DFT results

* ferroelectric orthorhombic HfO2, F-Ti pair (FO–TiHf), charge 0, spin 1/2, on the O site with 3 Hf at a mean 2.10 Å, about C1 symmetry, nucleus: O with 1 Ti at 2.10 Å and 3 Hf at 2.12 to 2.23 Å, 2.1 Å from the atom with the most spin: PBEsol on HSE06 geometries (remark: the electron may be partly the host's own) isotropic ¹⁷O HFCC 3.41 MHz, ¹⁷O anisotropic hfi parameter (A∥ − a)/2 -2.30 MHz, electric quadrupole interaction constant eQV_zz/h of O-17 -0.89 MHz, atomic spin population (Voronoi partitioning) 0.019 electrons